First-principles data

Calculations on a Taᵢ center in GaAs (charge +2, spin 3/2, about Td symmetry, nucleus: As with 4 Ga at 2.37 to 2.47 Å, 5.05 Å from the atom with the most spin, mean of 4 alike) with r2SCAN on HSE06 geometries (remark: the isotropic part lacks core polarization; in a test radical the isotropic part was over 25% off the all-electron value) yield a ⁷⁵As isotropic hfcc of 12.0 MHz and an axial component T of the As-75 hyperfine tensor (A∥ = a_iso + 2T) of 0.26 MHz.